First-principles data

According to HSE, barium hexafluorostannate (Fm3̄m) has an a-axis lattice constant of 9.119 Å, a density of 3.241 g cm⁻³, an average nearest-neighbor distance of 2.051 Å and a minimum interatomic distance of 1.975 Å.

According to r²SCAN+D3(BJ), Sb_Se in MoNbS₃Se (P1) (1 of 6 replaced) has an a-axis lattice constant of 3.251 Å, a cell parameter along the b axis of 5.695 Å, a c of 6.475 Å, a ⟨d_NN⟩ (dopant site, 3-fold coordination) of 2.932 Å and an atomic volume change ΔΩ/Ω_0 of 0.142 %.

According to HISS, the (100) face of Pd₄Si (P4/nbm) (11.0-Å-thick slab) has a N(E) within ~0.2 eV of E_F of 0.265 states/eV per atom.

According to vdW-DF2, Sb substituting for Te (4-fold site) in Tl2Te3 (C2/m) (1 in 18) (remark: doubtful) has a substitutional energy of 0.05 eV.

At the HSE level, a sheet of MnS5F (P1) (2 layers) shows a magnetic moment per atom of 0.51 μB/atom.

According to GGA-PBEsol, the (112̄0) face of AlCoCu₆ (R3̄m) (6.0-Å-thick slab) has a work function of 4.84 eV.

At the r²SCAN level, Y_La in LaPRh (I4₁md) (1 of 10 replaced) shows an a-axis lattice constant of 4.125 Å, a c of 14.35 Å, a ⟨d_NN⟩ (dopant site, 12-fold coordination) of 3.105 Å and an atomic volume change ΔΩ/Ω_0 of -1.042 %.

According to HSE, the (010) face of AsIn₄Sb₃ (C2/m) (8.3-Å-thick slab) (remark: doubtful: it includes the strain energy of another functional's geometry) has a specific surface energy of 0.41 J/m^2.

According to mBEEF, neutral Oᵢ in AlAs₃In₂ (P3̄m1) (24-atom host supercell, chemical potentials taken from the elemental phases) (remark: doubtful: it includes the strain energy of another functional's geometry) has a formation energy of -2.24 eV.

According to SevenNet-l3i5 (machine-learned potential), P_O (site 8 of 8) in HfNbO₈Ti₂ (Pmm2) (1 of 16 replaced) has a substitutional energy of 5.65 eV.

According to r²SCAN, neutral V_Mo (6-fold site) in Mo₁₀PSi₅ (C2) (32-atom host supercell, chemical potentials taken from the elemental phases) has a formation energy of 1.12 eV.

At the r²SCAN+D3(BJ) level, Ga₅P₃Sb₂ (Imm2) shows a ΔE_f of -0.35 eV atom⁻¹.

According to SevenNet-0 (machine-learned potential), the (100) face of BLiMgN₂ (I4̄m2) (15.1-Å-thick slab) has a specific surface energy of 0.61 J/m^2.

According to MGGAC, the (112̄0) face of AsCuSr (P6₃/mmc) (8.4-Å-thick slab) has an ionization energy of 3.53 eV.

At the HSE level, AgAu₈Pd₂ (C2/m) (remark: doubtful: it includes the strain energy of another functional's geometry) shows a ΔE_f of -0.09 eV atom⁻¹.

According to PET-OMat-S (machine-learned potential), Mg₅Pt₃ (I4/mcm) (remark: without LO-TO splitting) has an ω_max(Γ) of 430 1/cm.

According to GGA-PBEsol, a (010) film of Au3In5Sn (about 14 Å thick ({110} on the underlying cubic axes), with Al for the outermost In) has a work function of 4.43 eV.

At the PET-OMAD-S (machine-learned potential) level, a neutral P vacancy in CaPt4P2 (P42/mnm) (28-atom cell, from the pure elements) shows a formation energy of 2.05 eV.

At the LDA+U+SOC level, CmO (Fm3̄m) (remark: not the ground state) shows a maximum local spin moment of 6.313 Bohr magnetons and a maximum on-site orbital magnetic moment (absolute value) of 0.131 Bohr magnetons.

At the r²SCAN+D3(BJ) level, a sheet of RhTeBr (P3m1) (2 layers) shows a cleavage energy of 0.38 J/m^2.

According to HISS, neutral V_O (site 3 of 3) in Ba₂LaNbO₆ (P2₁/c) (40-site supercell) (remark: doubtful: a hybrid seldom loses a moment, so this one has probably kept a false state from its start) has a calculated max. energy gap near E_F of 4.461 eV, a calculated occupied-unoccupied gap of 0.189 eV, a net spin magnetic moment per cell of 0.000 Bohr magnetons and a maximum local spin moment of 0.025 Bohr magnetons.

According to SevenNet-l3i5 (machine-learned potential), MgCo4Sn6 (I-42m) has a ΔE_f of -0.15 eV atom⁻¹.

At the GGA-PBEsol level, anti-PbCl2-type dirubidium telluride shows a volume of 44.7 Å³ per atom.

At the SOGGA11 level, BaNpO₈P₂ (C2/c) shows a maximum local spin moment of 3.020 Bohr magnetons.

At the r²SCAN level, AuCu₆In (P6̄m2) shows an a-axis lattice constant of 5.369 Å and a c of 4.309 Å.

According to GGA-PBEsol, Co substituting for Ni (next to 2 Fe, 2 Mn and 8 Ni) in MnFeNi6 (P4/mmm) (1 in 24) has a substitutional energy of 0.21 eV.

According to r²SCAN+rVV10, HfSe₅TaTeZr (Cm) has a volume of 25.3 Å³ per atom.

According to HSE, O₈Ti₃V (Immm) has a calculated band gap of 2.34 eV.

At the GGA-PBEsol level, the (010) face of HgSe₂Zn (Cm) (8.3-Å-thick slab) shows an ionization energy of 5.50 eV.

At the HSE level, Se_O (next to 2 Si) in K2NiF4-type calcium orthosilicate (I4/mmm) (with 2.78% selenium) shows a c of 11.58 Å, a ⟨d_NN⟩ (dopant site, 2-fold coordination) of 2.214 Å and an atomic volume change ΔΩ/Ω_0 of 4.716 %.

According to HSE, the (112̄0) face of H₃LiMg (R3̄) (7.4-Å-thick slab) has a conduction band minimum below the vacuum level of 1.67 eV.

According to OFR2, the (11-20) surface of Ru3Ir (P-6m2) (8.1 Å film) (remark: doubtful: it includes the strain energy of another functional's geometry) has a specific surface energy of 3.69 J/m^2.